With DFT-r2SCAN, we obtain for indium at the Σ7 (0001) twist grain boundary in hexagonal close-packed ruthenium (solute at the most compressed Ru site of the GB, 1 atom per 1.33 nm²) (remark: this method missed its lab check) an energy of the segregated solute minus that of the solute on a substitutional site in bulk Ru of -0.07 eV.

Calculations on a free-standing 2.91 nm thick (110) film of OsSi in Pm-3m (14 atomic layers) with PBEsol + non-self-consistent spin-orbit coupling on rescaled r2SCAN geometries yield a N(EF) of 0.275 states/(eV atom).

With RPBE + harmonic transition-state theory on rescaled r2SCAN geometries and vibrations, we obtain for O migration by the interstitial mechanism in ZrN in Fm-3m (under 1 bar each of H2O and H2, as if the solution stayed dilute and no compound formed) (remark: not checked against measurements) a log10 permeability in atoms/(m·s) at 100 °C of -36.1, a log10 permeability in atoms/(m·s) at 400 °C of -10.8 and a log10 permeability in atoms/(m·s) at 800 °C of 1.1.

With G₀W₀@r2SCAN + r2SCAN relaxation energies, we obtain for gold in an interstitial position (Au_{i}) in Zn4SeS3 in P-43m, #215 (alloy with ordered site occupancies) (remark: a lower state may be missing; spin-orbit coupling matters here, and is left out; less sure for a partly filled d or f shell; the host's gap may be too narrow; not converged with the cell's size; not checked against measurements) an ε(+/−) − Ev of 2.90 eV.

With ωB97X-D3(BJ), we obtain for the gas-phase protolysis Ti(N(CH3)2)4 + CH3CH(CH3)OH → Ti(CH3CH(CH3)O)(N(CH3)2)3 + HN(CH3)2 a ΔS of reaction at 1 bar and 298 K of 1.8 J/(mol K) and a ZPE correction to ΔH_rxn of 3.3 kJ/mol.

With PBEsol with a finer k-mesh on r2SCAN+rVV10 geometries, we obtain for ferroelectric t-PbZr0.5Ti0.5O3(001) (P4mm) between (001)-oriented palladium plates with no voltage across them (16 cation planes thick, ending in (Zr,Ti)O2 below and PbO above, ordered alloy, fcc Pd strained to fit the film, single domain, polarized toward the top interface) (remark: the same calculation in HSE06 missed its lab check; sensitive to the k-mesh; sensitive to spin) an n-type SBH (polarization away from the interface) of 1.55 eV, an electron Schottky barrier height with polarization pointing toward the interface of 1.73 eV, a p-type Schottky barrier with polarisation pointing away from the interface of 0.84 eV and a p-type Schottky barrier with polarisation pointing towards the interface of 0.66 eV.

With PBEsol on HSE06 geometries, we obtain for a hydrogen–silicon defect pair (H_{i}–Si_{La}) in A-La2O3 (charge +1, spin 1/2, about C1 symmetry, nucleus: H with 1 O at 0.97 Å and 2 La at 2.79 to 2.82 Å, part of the defect, 2.79 Å from the atom with the most spin) (remark: this charge is never the stable one; probably depends on the cell's size) an A_iso(¹H) of 0.17 MHz, a ¹H anisotropic hyperfine constant b (A∥ = a + 2b) of 0.77 MHz and a spin-up minus spin-down electron count in the atom's Voronoi cell of 0.002 electrons.

Calculations on the gas-phase ligand exchange Rh(EtCp)(chd) + AlCl3 → Rh(chd)Cl + Al(EtCp)Cl2 (chd: 1,3-cyclohexadiene) with ωB97M-V//ωB97X-D3(BJ) yield an Eckart tunneling coefficient of the highest-lying transition state at 100 °C of 1, an Eckart tunneling coefficient of the highest-lying transition state at 200 °C of 1, an Eckart tunneling coefficient of the highest-lying transition state at 300 °C of 1 and an Eckart tunneling coefficient of the highest-lying transition state at 400 °C of 1.

With r2SCAN+rVV10, we obtain for a surface Y atom (bonded to 5 O, and to 2 O of the adsorbate; 1.4 Å below the adsorbate-free surface's top heavy atom) beside reacted hexafluoroacetylacetone (enol) (split into C5HF6O2 (on Y) and H (on O)) on surface-fluorinated bixbyite Y2O3(111) (3.1 F_br/nm²) (adsorbate coverage of 0.52 per nm²) (remark: other products may be lower) a length of the shortest yttrium–oxygen bond of 2.19 Å, a longest Y-O bond distance of 2.48 Å, a minimum substrate–adsorbate bond length d(Y–O) of 2.40 Å and a length of the longest yttrium–oxygen bond to the adsorbed species of 2.47 Å.

Calculations on the reaction Ni(Me-amd)2* → Ni(Me-amd)* + Me-amd* on Al/Ni-terminated NiAl(110) precovered with 1.8 CH3CH(CH2)CH3 per nm² (1.64 nm² cell, Me-amd: N,N'-dimethylacetamidinate) with RPBE//rev-vdW-DF2 (remark: it binds differently on the clean surface) yield a ΔΔE_TS (covered − clean, each vs. gas phase) of 0.44 eV.

Calculations on the uncharged aqueous species [Pt(C2H3O2)2(H2O)2] (square planar, singlet, ligand bound by 2 carboxyl O; ligand, in any protonation state: acetate) with ωB97M-V/SMD//B3LYP-D4 with 12 explicit outer waters yield a sum of IAO charges on the outer-shell water molecules of 0.04 e.

With DFT-PBEsol, we obtain for the band of the antisymmetric Si-C stretch of CH3 bonded to Si (mixed with the rock of CH3 bonded to Si; one mode per cell) at the reacting site after the step SiMe3(NMe2) → SiMe3* + NMe2* on bare beta-Ga2O3 (010) (lateral cell size 1.4 nm²) (remark: not checked against measurements; the product may have lower forms) an IR intensity per cell from the dynamic dipole normal to the surface of 0.0 km/mol.

With DFT-r2SCAN, we obtain for interstitial carbon near the 4H-SiC(0001)/Al2O3 interface (a-Al2O3/4H-SiC(000-1) C-face, interface 2, 1.7 Å into the a-Al2O3, q = 0: 1 Al + 2 O neighbours, q = -4: 2 Al + 1 O neighbours) (remark: one site in one model; the glass itself may hold the carrier; includes a wider rearrangement of the stack; involves a charge that breaks a bond of the interface's own; the defect moves or rebonds away from this site; not converged with the cell's size; the same calculation in HSE06 missed its lab check) a position of the -2/-4 charge transition level relative to the valence-band maximum of 4H-SiC of 2.29 eV.

Calculations on an O atom (bonded to 1 Ga and 4 Zn; 3.01 Å from the defect) at an O vacancy (charge 0; the missing O was bonded to 1 In, 1 Ga and 2 Zn; nearest metals Zn at 1.6 Å, Zn at 1.6 Å, In at 2.0 Å, Ga at 2.3 Å and Zn at 3.3 Å) in non-crystalline In–Ga–Zn oxide with [In]:[Ga]:[Zn] = 2:1:3 with DFT-r2SCAN (remark: not checked against measurements; a learned potential made the glass; with the core hole its sign may differ) yield an initial-state O 1s binding energy relative to the average for oxygen in the defect-free film of -0.01 eV and an initial-state chemical shift of the O 1s XPS binding energy from the same atom's defect-free value of 0.13 eV.

Calculations on a phosphorus–magnesium defect pair (P_{Si}–Mg_{Si}) in α-quartz SiO2 (overall spin moment 0 μB when the defect charge is +1, 1 μB when it is 0, metastable arrangement when it is 0) with DFT-HSE06 (remark: it has rearranged away from the named sites) yield an ε(+/0) − Ev of 1.31 eV and a donor ionization energy (+/0) of 6.51 eV.

With B3LYP-D4/C-PCM, we obtain for TS2 for the aqueous HF cleavage of the Mo-N bond in the MoO2(OH)-NHMoO2OH cluster modelling an oxidized Mo nitride surface (3 further explicit waters, etchant at 1 mol/L, a path on which the metal first binds the new group; at this point: Mo-N breaks) a molybdenum–nitrogen separation along the bond to the leaving group of 2.975 Å and an unsigned wavenumber of the imaginary mode of 349 cm⁻¹.

With RPBE, we obtain for Ni2Al3 in P-3m1 (D513 structure) an a of 4.072 Å and a unit cell dimension c of 4.942 Å. Experimentally, Ni2Al3 (P-3m1) has a = 4.036, c = 4.9 Å (Ni2Al3 type).

With rev-vdW-DF2, we obtain for an ordered monolayer of the phosphonic acid C7H9O3P (R-PO(OH)2 → RPO3H* + ½ H2, R = benzyl) on unmodified silver (111) (2-molecule cell, 3.97 molecules/nm²) (remark: not checked against measurements) a ΔE_rxn per molecule (vs uncoated surface + gas, negative if favourable) of -1.46 eV, a grafting energy per unit area from the vapour onto the ungrafted surface (negative = favourable) of -5.8 eV/nm² and a work function of the bare surface of 4.80 eV.

Calculations on the O atom (of those within 4 Å) whose 1s level changes most at an O vacancy holding two H (charge 0) in non-crystalline In–Ga–Zn oxide with [In]:[Ga]:[Zn] = 2:3:1 with DFT-r2SCAN (remark: such values missed their lab check; a learned potential made the glass; some sites include a lasting rearrangement of the glass) yield a ¹⁷O C_Q magnitude (mean of 8 sites) of 4.01 MHz, a ¹⁷O C_Q magnitude (min of 8 sites) of 1.88 MHz, an upper end of the range of ¹⁷O C_Q magnitudes across 8 sites of 5.72 MHz and a site-to-site variation in the absolute ¹⁷O quadrupole coupling constant C_Q (1σ, 8 sites) of 1.37 MHz.

With HSE06 ΔSCF on r2SCAN+rVV10 geometries, we obtain for a surface Ga atom (bonded to 2 As, and to 2 F of the adsorbate; 0.2 Å below the adsorbate-free surface's top heavy atom) beside reacted ClF3 (split into Cl (on As and In), F (on Ga), F (on In) and F (on Ga and In)) on pristine In0.5Ga0.5As(110) (adsorbate coverage of 0.69 per nm²) (remark: its lab check passed, but had no case like this; the alloy is an ordered stand-in; other products may be lower) a ΔBE(Ga 2p3/2) vs. the substrate peak of 0.08 eV.

With ωB97M-V/C-PCM//B3LYP-D4, we obtain for the aqueous cleavage of the Ge-F bond of Ge(OH)3-F by HF with H3O⁺ (3 further explicit waters, etchant at 1 mol/L, its parts already together, an alternative to the lowest path found, associative path) (remark: this method missed its lab check) a Gibbs energy of activation at 25 °C taken as the largest increase from the reactants or any preceding minimum of 42.2 kJ/mol.

Calculations on a surface Si atom (bonded to Si and 2 Ge, and to Cl of the adsorbate; 0.5 Å below the adsorbate-free surface's top heavy atom) beside reacted Si2Cl6 (split into Cl5Si2 (on Ge) and Cl (on Si)) on Si0.5Ge0.5(100)-p(2×2) (clean, asymmetric-dimer model) (adsorbate coverage of 0.82 per nm²) with r2SCAN ΔSCF on r2SCAN+rVV10 geometries (remark: its lab check passed, but had no case like this; one random arrangement of the alloy; other products may be lower) yield an EB(Si 2p3/2) (adsorbate-free surface E_vac = 0, calibrated to one experimental line) of 105.06 eV, a ΔBE(Si 2p3/2) vs. the substrate peak of 0.85 eV, an initial-state Si 2p3/2 chemical shift referenced to the substrate signal of 0.65 eV and a core-hole screening contribution to the Si 2p3/2 BE shift relative to the substrate signal of 0.20 eV.

With harmonic transition-state theory on rev-vdW-DF2, we obtain for the reaction Ta(CH3O)3(NH)* + H* → Ta(CH3O)2(NH)* + CH3OH* on N-terminated ε-TaN(10-11) (remark: this method missed its lab check on barriers; a lower path, on which other bonds change too, may exist; only an estimate, as no saddle converged) a lg(kf/s⁻¹) at 200 °C, site-normalised, unit coverages of -9.6, a lg(kf/s⁻¹) at 300 °C, site-normalised, unit coverages of -5.3, a lg(kf/s⁻¹) at 400 °C, site-normalised, unit coverages of -2.3 and a log10 of the backward rate constant in site⁻¹ s⁻¹ at 300 °C and unit coverages of 2.2.

Calculations on substitutional N on the O site in amorphous Ga-Zn-O (Ga:Zn = 2:1) (O site coordinated by two Ga (1.94, 2.13 Å) and two Zn (1.97, 1.98 Å) in the pristine host) with DFT-HSE06 (remark: a learned potential made the glass; not checked against measurements, and a related check on crystals missed; a single hole may be bound too weakly; one site in one model; includes a lasting rearrangement of the glass) yield an effective electron correlation energy (U) of -0.81 eV.

Calculations on an O atom (of a hydroxyl; neighbours In at 2.22 Å (which has 5 O), In at 2.26 Å (5 O), In at 2.27 Å (6 O); H at 1.002 Å; 1.0 Å from the defect) at interstitial H (charge +1; as a hydroxyl; nearest metals In at 2.5 Å, In at 2.6 Å, In at 2.7 Å, In at 2.8 Å and Zn at 2.9 Å) in non-crystalline In-Zn oxide of metal composition In:Zn = 5:1 with LAK with a full core hole on r2SCAN geometries (remark: such values missed their lab check; a learned potential made the glass) yield an O K-edge NEXAFS onset shift referenced to the same atom without the defect of 1.66 eV and a centre-of-gravity shift of the O K-edge absorption spectrum with respect to the same atom in the defect-free cell of 1.37 eV.

With r2SCAN-D4/SMD//B3LYP-D4, we obtain for HF2⁻-induced splitting of Si(OSiH3)F2-OSiH3 (SiO2 model cluster) at its Si–O bond under aqueous conditions (extra explicit waters: 4, etchant: 1 M, mechanism: associative) (remark: this method missed its lab check; the change with temperature is unreliable; rough, as its top isn't a saddle) a log10 of the Eyring rate constant per bond (s⁻¹) at 80 °C and 1 M etchant of 8.1.

With r2SCAN+rVV10 on r2SCAN geometries, we obtain for cleavage through a sheet of Ta on Mo sites in the (100) plane of Mo in Im-3m, #229 (Ta areal density 2.52 nm⁻², i.e. 1 per 4 in-plane primitive cells, uncharged cell, interlayer spacing 1.58 Å at the cut) (remark: the same calculation in r2SCAN missed its lab check; may be of another magnetic state; r2SCAN probably overstates the clean faces' magnetism) an E_seg per Ta atom (bulk → relaxed cleavage surface, negative values weaken cohesion) of 0.29 eV and a relative change in relaxed work of separation with respect to the pure crystal of 1.6 %.

Calculations on a tellurium–copper defect pair (Te_{As}–Cu_{Ga}) in ZB GaAs (charge -1, atom: As with 1 Cu at 2.34 Å and 3 Ga at 2.42 Å, 2.3 Å from the defect) with DFT-r2SCAN yield a QTAIM atomic charge of As in the ground state of -0.60 e and a change in As Bader charge relative to the perfect crystal of 0.07 e.

With ωB97M-V/C-PCM//B3LYP-D4, we obtain for Si–Si bond oxidation by H2O2 in the presence of NH3 in water (SiF3-SiH3 cluster model of Si) (extra explicit H2O: 3, etchant: 1 M and preassociated, oxidation: multistep) (remark: this method missed its lab check) a complexation free energy at 25 °C (reactant complex minus separated reactants) of 29.1 kJ/mol, a first transition-state free energy referenced to the reactants at infinite separation (silicon–oxygen bond formation, 25 °C) of 35.1 kJ/mol, a G_rel of the 1st intermediate (adduct, T = 25 °C, referenced to separated reactants) of 37.7 kJ/mol, a ΔG(IM2) relative to isolated reactants (adduct, T = 25 °C) of -11.9 kJ/mol, a relative Gibbs free energy G_rel of TS3 versus separated reactants, Si-O formation, Si-Si and O-O bond breaking and H transfer, 25 °C of 23.6 kJ/mol and a Gibbs free energy change from the separated reactants to the product complex at 25 °C of -569.8 kJ/mol.

Calculations on the gas-phase protolysis SiF3CH3 + HF → SiF4 + CH4 with ωB97M-V//ωB97X-D3(BJ) yield an Eckart tunneling coefficient of the highest-lying transition state at 100 °C of 1.9, an Eckart tunneling coefficient of the highest-lying transition state at 200 °C of 1.5, an Eckart tunneling coefficient of the highest-lying transition state at 300 °C of 1.3 and an Eckart tunneling coefficient of the highest-lying transition state at 400 °C of 1.2.

Calculations on H2* → 2 H* on aluminum/scandium-terminated Al3Sc(111) precovered with 8.6 chlorine atoms per square nanometre (simulation cell of 1.16 nm² in the surface plane) with r2SCAN+rVV10//rev-vdW-DF2 (remark: the same calculation in rev-vdW-DF2 missed its lab check on clean surfaces' barriers; it binds differently on the clean surface) yield a ΔΔE_TS (covered − clean, each vs. gas phase) of 0.26 eV.

Calculations on a tungsten–lanthanum defect pair (W_{Hf}–La_{Hf}) in monoclinic HfO2 (charge -2, spin 3/2, about C1 symmetry, nucleus: W with 6 O at 2.03 to 2.20 Å, part of the defect and with the most spin) with DFT-HSE06 (remark: transition-metal guests' couplings missed their lab check; much of the isotropic part may be the PAW potential's error; the PAW potential made test molecules' isotropic parts too large; the orbital term is left out, and may be large; the isotropic part lacks core polarization; in a test radical the isotropic part was over 25% off the all-electron value) yield a ¹⁸³W A-tensor principal component with the smallest absolute value of -167 MHz, a principal ¹⁸³W hyperfine coupling constant (second largest in magnitude) of -172 MHz and a tungsten-183 hyperfine interaction tensor eigenvalue of greatest magnitude of -174 MHz.